First-principles data

Task: estimate the r2SCAN meta-GGA result for Tm$_{3}$Bi$_{13}$O$_{24}$ (space group P1).
Answer: density 8.76 g/cm³ and energy above competing phases 14 meV/atom

Task: estimate the r2SCAN meta-GGA result for Na5NdO4 (space group Immm).
Answer: density 3.57 g/cm³ and energy above competing phases 46 meV/atom

Q: What does r2SCAN meta-GGA give for W$_{26}$Cu (space group Im-3m) (NM calculation)?
A: The density is 18.84 g/cm³, the cohesive energy is 7.75 eV/atom and the states at Fermi level is 0.474 per eV per atom.

Task: estimate the r2SCAN meta-GGA result for rutile hafnium oxide.
Answer: density 9.29 g/cm³, energy above competing phases 44 meV/atom and cohesive energy 7.81 eV/atom
In experiments on HfO2 (phase not stated), the cohesive energy is 7.98 eV per atom (atomization enthalpy at 298 K, from measured heats, thermochemical cycle). In experiments on HfO2 (tetragonal, P42/nmc), the density is 10 g/cm³ (high-temperature form).

Q: What does r2SCAN meta-GGA give for YHfOs$_{4}$ (space group P6$_{3}$mc) (NM calculation)?
A: The density is 16.57 g/cm³, the cohesive energy is 7.51 eV/atom and the states at Fermi level is 0.851 per eV per atom.

Task: estimate the r2SCAN meta-GGA result for BaLaGaTaN$_{3}$ (space group Cmcm).
Answer: density 7.24 g/cm³, cohesive energy 5.78 eV/atom and states at Fermi level 0.099 per eV per atom

Task: estimate the r2SCAN meta-GGA result for Ti$_{3}$Cd$_{2}$Al (space group P4mm).
Answer: density 6.10 g/cm³, energy above competing phases 84 meV/atom, cohesive energy 3.41 eV/atom and states at Fermi level 0.50 per eV per atom

Q: What does r2SCAN+rVV10 give for MgSc$_{2}$HfTe$_{6}$ (space group C2/m)?
A: The density is 5.93 g/cm³, the energy above competing phases is 36 meV/atom and the cohesive energy is 4.38 eV/atom.

Q: What does HSEsol give for Cd$_{16}$Ge$_{15}$As$_{32}$Te (space group P-4)?
A: The density is 5.60 g/cm³ and the energy above competing phases is 47 meV/atom.

Q: What does r2SCAN+rVV10 give for KLa$_{7}$Pt$_{2}$Rh$_{2}$Te$_{6}$ (space group P-3m1)?
A: The density is 7.14 g/cm³, the energy above competing phases is 28 meV/atom, the cohesive energy is 5.36 eV/atom and the states at Fermi level is 0.51 per eV per atom.

Task: estimate the r2SCAN meta-GGA result for MgIr$_{2}$O$_{6}$ (space group P4$_{2}$/mnm).
Answer: density 8.84 g/cm³, energy above competing phases -52 meV/atom, cohesive energy 5.02 eV/atom and states at Fermi level 0.22 per eV per atom

Q: What does r2SCAN+rVV10 give for Zn2InAl3Se8 (space group P-4)?
A: The density is 4.62 g/cm³, the energy above competing phases is 4 meV/atom and the cohesive energy is 3.69 eV/atom.

Task: estimate the r2SCAN+rVV10 result for Ru$_{2}$TeS$_{3}$ (space group R3).
Answer: density 7.09 g/cm³, energy above competing phases 100 meV/atom and cohesive energy 4.74 eV/atom

Task: estimate the r2SCAN+rVV10 result for CaHg$_{2}$Cl$_{6}$ (space group P4$_{2}$/mnm).
Answer: density 4.50 g/cm³, energy above competing phases 55 meV/atom and cohesive energy 2.73 eV/atom

Q: What does r2SCAN meta-GGA give for NiInO$_{3}$ (space group R3)?
A: The density is 6.99 g/cm³ and the cohesive energy is 4.51 eV/atom.

Task: estimate the r2SCAN meta-GGA result for Tm2ZrNi2 (space group C2/m).
Answer: density 8.98 g/cm³, energy above competing phases 26 meV/atom and states at Fermi level 0.78 per eV per atom

Q: What does r2SCAN meta-GGA give for Fe5Sn7 (space group I4mm)?
A: The density is 7.88 g/cm³, the energy above competing phases is 156 meV/atom, the cohesive energy is 3.69 eV/atom and the states at Fermi level is 0.51 per eV per atom.

Q: What does r2SCAN meta-GGA give for Y$_{6}$Ni$_{23}$ (space group Fm-3m)?
A: The density is 7.83 g/cm³, the energy above competing phases is 49 meV/atom, the cohesive energy is 4.82 eV/atom and the states at Fermi level is 0.78 per eV per atom.

Q: What does r2SCAN+U give for gamma-lithium orthovanadate?
A: The density is 2.63 g/cm³ and the energy above competing phases is 5 meV/atom.

Task: estimate the r2SCAN meta-GGA result for ZnSi2N2 (space group Pbca).
Answer: density 3.19 g/cm³, energy above competing phases 333 meV/atom and cohesive energy 4.64 eV/atom

Q: What does r2SCAN meta-GGA give for Ni$_{3}$Pd (space group P4/mmm)?
A: The density is 10.00 g/cm³, the energy above competing phases is 52 meV/atom, the cohesive energy is 4.47 eV/atom and the states at Fermi level is 1.27 per eV per atom.

Q: What does r2SCAN+rVV10 give for GaS$_{2}$ (space group P-1)?
A: The density is 3.34 g/cm³, the energy above competing phases is 118 meV/atom and the cohesive energy is 3.62 eV/atom.

Task: estimate the r2SCAN meta-GGA result for CeBN$_{2}$ (space group R-3c).
Answer: density 5.91 g/cm³, energy above competing phases 15 meV/atom and cohesive energy 6.47 eV/atom

Task: estimate the r2SCAN+D4 result for orthorhombic germanium monosulfide.
Answer: density 3.99 g/cm³ and energy above competing phases 32 meV/atom
In experiments on it, the density is 4.24 g/cm³ (orthorhombic, single crystal, calculated from X-ray cell).

Q: What does r2SCAN+rVV10 give for CuAu-ordered silver indium sulfide?
A: The density is 4.92 g/cm³ and the cohesive energy is 3.54 eV/atom.
When AgInS2 (chalcopyrite, I-42d) is measured, the density is 5 g/cm³ (X-ray).

Task: estimate the r2SCAN meta-GGA result for WRh$_{2}$ (space group Immm).
Answer: density 15.05 g/cm³, energy above competing phases 83 meV/atom, cohesive energy 6.45 eV/atom and states at Fermi level 0.92 per eV per atom

Task: estimate the r2SCAN meta-GGA result for Mg4TiO5 (space group I4/mmm).
Answer: density 3.92 g/cm³, energy above competing phases 108 meV/atom, cohesive energy 5.40 eV/atom and states at Fermi level 0.21 per eV per atom

Task: estimate the r2SCAN meta-GGA result for Na$_{3}$AuO$_{2}$ (space group Ibam).
Answer: density 5.70 g/cm³, energy above competing phases -43 meV/atom and cohesive energy 3.26 eV/atom

Task: estimate the r2SCAN+rVV10 result for RbZr$_{2}$SeS$_{3}$ (space group Cmcm).
Answer: density 3.76 g/cm³, energy above competing phases 76 meV/atom, cohesive energy 5.24 eV/atom and states at Fermi level 0.23 per eV per atom

Task: estimate the r2SCAN meta-GGA result for CuAgAl (space group P2/m).
Answer: density 7.56 g/cm³, energy above competing phases 61 meV/atom, cohesive energy 3.55 eV/atom and states at Fermi level 0.22 per eV per atom

Q: What does r2SCAN meta-GGA give for Be$_{6}$HgH$_{12}$ (space group R-3)?
A: The density is 2.36 g/cm³, the energy above competing phases is 35 meV/atom and the cohesive energy is 2.75 eV/atom.

Q: What does r2SCAN meta-GGA give for B$_{4}$As$_{3}$P (space group I-42m)?
A: The density is 4.72 g/cm³, the energy above competing phases is 29 meV/atom and the cohesive energy is 4.77 eV/atom.